Computed values

We ran PBEsol on InAl2P2As (No. 119) (lattice parameters set to InGa2P2As values) and found that its elastic constant C33 is 110.9 GPa and its elastic constant C44 is 50.74 GPa.
When SrAlSiH (No. 156) is calculated with PBEsol, the elastic constant C33 is 59.98 GPa, the elastic constant C44 is 44.34 GPa, the Poisson's ratio (Hill average) is 0.189, the longitudinal speed of sound in a polycrystal is 5.896 km/s, the transverse speed of sound in a polycrystal is 3.651 km/s and the elastic Debye temperature is 453.4 K.
We ran PBE on InAlN2 (P3m1) and found that its elastic constant C33 is 317.9 GPa, its elastic constant C44 is 62.36 GPa, its Poisson's ratio (Hill average) is 0.285, its Vickers hardness (empirical estimate) is 11.41 GPa, its longitudinal speed of sound in a polycrystal is 6.878 km/s and its transverse speed of sound in a polycrystal is 3.769 km/s.
When ZrW3C4 (No. 166) is calculated with PBEsol, the elastic constant C33 is 536.0 GPa, the elastic constant C44 is 250.8 GPa, the Poisson's ratio (Hill average) is 0.271, the longitudinal speed of sound in a polycrystal is 6.697 km/s, the transverse speed of sound in a polycrystal is 3.752 km/s and the elastic Debye temperature is 563.4 K.